hexagonal LaCuP (space group P6$_3$/mmc, #194) by r²SCAN → single-crystal elastic constant C33 164.9 GPa, single-crystal elastic constant C44 66.71 GPa, ν$_{VRH}$ 0.228, polycrystalline longitudinal elastic wave velocity v$_l$ 5.466 km s⁻¹, polycrystalline transverse sound velocity 3.246 km s⁻¹, elastic Debye temperature θ$_D$ 394.3 K
CaPtN (space group P42/mmc) by GGA-PBEsol → single-crystal elastic constant C33 118.7 GPa, single-crystal elastic constant C44 34.17 GPa, ν$_{VRH}$ 0.308, polycrystalline longitudinal elastic wave velocity v$_l$ 4.731 km s⁻¹, polycrystalline transverse sound velocity 2.491 km s⁻¹, elastic Debye temperature θ$_D$ 326.1 K
rhombohedral Hf$_4$Mo (space group R$\bar{3}$m, #166) by WC → single-crystal elastic constant C33 241.2 GPa, single-crystal elastic constant C44 42.72 GPa, ν$_{VRH}$ 0.331, polycrystalline longitudinal elastic wave velocity v$_l$ 3.876 km s⁻¹, polycrystalline transverse sound velocity 1.949 km s⁻¹, elastic Debye temperature θ$_D$ 239.8 K
rhombohedral LaAsO$_3$ (space group R3m, #160) by PBEsol0+SOC → single-crystal elastic constant C33 35.03 GPa, single-crystal elastic constant C44 13.91 GPa, ν$_{VRH}$ 0.388, polycrystalline longitudinal elastic wave velocity v$_l$ 4.055 km s⁻¹, polycrystalline transverse sound velocity 1.737 km s⁻¹, elastic Debye temperature θ$_D$ 216.3 K
trigonal Y$_2$Pt$_3$PdSn$_2$ (space group P3m1, #156), lattice parameters set to Y$_2$Pt$_3$PdGa$_2$ values by r²SCAN → single-crystal elastic constant C33 222.3 GPa, single-crystal elastic constant C44 69.98 GPa, ν$_{VRH}$ 0.346, polycrystalline longitudinal elastic wave velocity v$_l$ 4.764 km s⁻¹, polycrystalline transverse sound velocity 2.311 km s⁻¹, elastic Debye temperature θ$_D$ 291.5 K
hexagonal Nb$_2$RuCu$_3$ (space group P6$_3$/mmc, #194) by r²SCAN → single-crystal elastic constant C33 317.8 GPa, single-crystal elastic constant C44 71.69 GPa, ν$_{VRH}$ 0.363, polycrystalline longitudinal elastic wave velocity v$_l$ 5.485 km s⁻¹, polycrystalline transverse sound velocity 2.546 km s⁻¹, elastic Debye temperature θ$_D$ 354.1 K
hexagonal Ti$_6$Ge$_2$Pt (space group P$\bar{6}$2m, #189) by HSE → single-crystal elastic constant C33 174.3 GPa, single-crystal elastic constant C44 98.12 GPa, ν$_{VRH}$ 0.294, polycrystalline longitudinal elastic wave velocity v$_l$ 5.908 km s⁻¹, polycrystalline transverse sound velocity 3.193 km s⁻¹, elastic Debye temperature θ$_D$ 418.9 K
CaCdO2 (space group P4/mmm) by vdW-DF2 → single-crystal elastic constant C33 184.7 GPa, single-crystal elastic constant C44 59.92 GPa, ν$_{VRH}$ 0.267, polycrystalline longitudinal elastic wave velocity v$_l$ 5.919 km s⁻¹, polycrystalline transverse sound velocity 3.335 km s⁻¹, elastic Debye temperature θ$_D$ 452.4 K
rhombohedral Mg$_2$LaTaO$_6$ (space group R$\bar{3}$, #148) by HSE → single-crystal elastic constant C33 285.8 GPa, single-crystal elastic constant C44 77.33 GPa, ν$_{VRH}$ 0.279, polycrystalline longitudinal elastic wave velocity v$_l$ 6.763 km s⁻¹, polycrystalline transverse sound velocity 3.744 km s⁻¹, elastic Debye temperature θ$_D$ 531.0 K
hexagonal MnAl$_6$Ge$_2$ (space group P$\bar{6}$2m, #189) by GGA-PBEsol → single-crystal elastic constant C33 130.7 GPa, single-crystal elastic constant C44 53.94 GPa, ν$_{VRH}$ 0.270, polycrystalline longitudinal elastic wave velocity v$_l$ 6.178 km s⁻¹, polycrystalline transverse sound velocity 3.466 km s⁻¹, elastic Debye temperature θ$_D$ 458.2 K
YSc2InC (space group P4/mmm) by GGA-PBEsol → single-crystal elastic constant C33 217.7 GPa, single-crystal elastic constant C44 68.81 GPa, ν$_{VRH}$ 0.182, polycrystalline longitudinal elastic wave velocity v$_l$ 6.279 km s⁻¹, polycrystalline transverse sound velocity 3.913 km s⁻¹, elastic Debye temperature θ$_D$ 473.9 K
rhombohedral Mo$_2$W$_5$ (space group R$\bar{3}$m, #166), lattice parameters set to Ta$_2$W$_5$ values by GGA-PBEsol → single-crystal elastic constant C33 418.6 GPa, single-crystal elastic constant C44 140.4 GPa, ν$_{VRH}$ 0.292, polycrystalline longitudinal elastic wave velocity v$_l$ 5.191 km s⁻¹, polycrystalline transverse sound velocity 2.815 km s⁻¹, elastic Debye temperature θ$_D$ 370.0 K
tetragonal HfMn$_2$As$_2$ (space group I4/mmm, #139), lattice parameters set to HfMn$_2$P$_2$ values by GGA-PBEsol → single-crystal elastic constant C33 472.5 GPa, single-crystal elastic constant C44 89.35 GPa, ν$_{VRH}$ 0.380, polycrystalline longitudinal elastic wave velocity v$_l$ 6.165 km s⁻¹, polycrystalline transverse sound velocity 2.714 km s⁻¹, elastic Debye temperature θ$_D$ 390.5 K
rhombohedral NaCdF$_3$ (space group R3c, #161), lattice parameters set to NaHgF$_3$ values by GGA-PBEsol → single-crystal elastic constant C33 59.97 GPa, single-crystal elastic constant C44 23.95 GPa, ν$_{VRH}$ 0.299, polycrystalline longitudinal elastic wave velocity v$_l$ 4.162 km s⁻¹, polycrystalline transverse sound velocity 2.229 km s⁻¹, elastic Debye temperature θ$_D$ 300.2 K
tetragonal La$_2$TiZnAs$_2$O$_2$ (space group P$\bar{4}$m2, #115) by GGA-PBEsol → single-crystal elastic constant C33 111.0 GPa, single-crystal elastic constant C44 36.85 GPa, ν$_{VRH}$ 0.275, polycrystalline longitudinal elastic wave velocity v$_l$ 4.734 km s⁻¹, polycrystalline transverse sound velocity 2.637 km s⁻¹, elastic Debye temperature θ$_D$ 330.0 K
rhombohedral BaHfP$_2$ (space group R$\bar{3}$m, #166) by r²SCAN → single-crystal elastic constant C33 157.3 GPa, single-crystal elastic constant C44 61.44 GPa, ν$_{VRH}$ 0.239, polycrystalline longitudinal elastic wave velocity v$_l$ 4.713 km s⁻¹, polycrystalline transverse sound velocity 2.761 km s⁻¹, elastic Debye temperature θ$_D$ 313.5 K
Pd8Li (space group I4/mmm), on the lattice of Pd8Cu by GGA-PBEsol → single-crystal elastic constant C33 226.7 GPa, single-crystal elastic constant C44 91.17 GPa, ν$_{VRH}$ 0.340, polycrystalline longitudinal elastic wave velocity v$_l$ 4.857 km s⁻¹, polycrystalline transverse sound velocity 2.391 km s⁻¹, elastic Debye temperature θ$_D$ 329.8 K
tetragonal SrNiGa$_6$ (space group P4/mmm, #123) by r²SCAN → single-crystal elastic constant C33 147.0 GPa, single-crystal elastic constant C44 44.25 GPa, ν$_{VRH}$ 0.248, polycrystalline longitudinal elastic wave velocity v$_l$ 4.599 km s⁻¹, polycrystalline transverse sound velocity 2.661 km s⁻¹, elastic Debye temperature θ$_D$ 333.9 K
Sc4Ag2AuAl (space group R-3m) by HSE → single-crystal elastic constant C33 178.0 GPa, single-crystal elastic constant C44 37.48 GPa, ν$_{VRH}$ 0.304, polycrystalline longitudinal elastic wave velocity v$_l$ 4.741 km s⁻¹, polycrystalline transverse sound velocity 2.515 km s⁻¹, elastic Debye temperature θ$_D$ 308.8 K
rhombohedral Sc$_2$Al$_2$GaN$_5$ (space group R$\bar{3}$m, #166) by HSE → single-crystal elastic constant C33 543.1 GPa, single-crystal elastic constant C44 131.2 GPa, ν$_{VRH}$ 0.240, polycrystalline longitudinal elastic wave velocity v$_l$ 9.588 km s⁻¹, polycrystalline transverse sound velocity 5.608 km s⁻¹, elastic Debye temperature θ$_D$ 869.0 K
rhombohedral Lu$_4$Co$_2$NiZn (space group R$\bar{3}$m, #166), lattice parameters set to Sc$_4$Co$_2$NiZn values by r²SCAN → single-crystal elastic constant C33 251.9 GPa, single-crystal elastic constant C44 57.52 GPa, ν$_{VRH}$ 0.330, polycrystalline longitudinal elastic wave velocity v$_l$ 4.414 km s⁻¹, polycrystalline transverse sound velocity 2.222 km s⁻¹, elastic Debye temperature θ$_D$ 295.1 K
tetragonal RbAuC$_2$ (space group P4/mmm, #123) by r²SCAN → single-crystal elastic constant C33 385.5 GPa, single-crystal elastic constant C44 1.02 GPa, ν$_{VRH}$ 0.297
MgZn3C4N8 (space group R-3m) by BEEF-vdW → single-crystal elastic constant C33 358.2 GPa, single-crystal elastic constant C44 14.18 GPa, ν$_{VRH}$ 0.351
hexagonal Rh$_3$GaGe$_2$ (space group P6/mmm, #191) by GGA-PBEsol → single-crystal elastic constant C33 321.8 GPa, single-crystal elastic constant C44 75.88 GPa, ν$_{VRH}$ 0.295, polycrystalline longitudinal elastic wave velocity v$_l$ 5.650 km s⁻¹, polycrystalline transverse sound velocity 3.047 km s⁻¹, elastic Debye temperature θ$_D$ 399.1 K